## orthorhombic TiCr$_5$(010) surface [Cmmm]
DFT (r2SCAN) results
energy of hydrogen adsorption with the regularized-restored SCAN (r²SCAN) functional: -1.16 eV
energy of nitrogen adsorption with the regularized-restored SCAN (r²SCAN) functional: -2.43 eV
difference in adsorption energies (H minus N) at the r²SCAN level: 1.27 eV

## DyCu2Si2 [I4/mmm], (103) surface, slab: large
DFT (r2SCAN) results
energy of hydrogen adsorption with the regularized-restored SCAN (r²SCAN) functional: -0.313 eV
energy of adsorption of CO (r²SCAN meta-GGA): -0.93 eV
r²SCAN adsorption energy difference ΔE_H − ΔE_CO: 0.61 eV

## monoclinic PdPtSi$_2$ [P2$_1$/m]
DFT (r2SCAN) results
remark: −0.41 eV on another face
energy of hydrogen adsorption with the regularized-restored SCAN (r²SCAN) functional: -0.748 eV

## Fe3Al8 [C2/c], (10-1) surface
DFT (r2SCAN) results
energy of hydrogen adsorption with the regularized-restored SCAN (r²SCAN) functional: -0.42 eV
energy of adsorption of CH$_3$ (r²SCAN meta-GGA): -0.08 eV
r²SCAN adsorption energy difference ΔE_H − ΔE_CH$_3$: -0.34 eV

## hexagonal BaPt(10$\bar{1}$0) surface [P6$_3$/mmc]
DFT (r2SCAN) results
energy of hydrogen adsorption with the regularized-restored SCAN (r²SCAN) functional: -0.465 eV
energy of adsorption of CO (r²SCAN meta-GGA): -2.12 eV
r²SCAN adsorption energy difference ΔE_H − ΔE_CO: 1.65 eV

## monoclinic Fe$_2$Ni$_3$(11$\bar{2}$) surface [C2/m]
DFT (r2SCAN) results
energy of hydrogen adsorption with the regularized-restored SCAN (r²SCAN) functional: -0.59 eV
energy of adsorption of CH$_3$ (r²SCAN meta-GGA): 0.31 eV
r²SCAN adsorption energy difference ΔE_H − ΔE_CH$_3$: -0.91 eV

## orthorhombic ZrVIr(100) surface [Amm2], slab: large
DFT (r2SCAN) results
energy of hydrogen adsorption with the regularized-restored SCAN (r²SCAN) functional: -1.074 eV

## triclinic Au$_8$Sn$_3$($\bar{1}$11) surface [P$\bar{1}$]
DFT (r2SCAN) results
energy of hydrogen adsorption with the regularized-restored SCAN (r²SCAN) functional: 0.23 eV
energy of adsorption of OOH (r²SCAN meta-GGA): 3.504 eV
r²SCAN adsorption energy difference ΔE_H − ΔE_OOH: -3.27 eV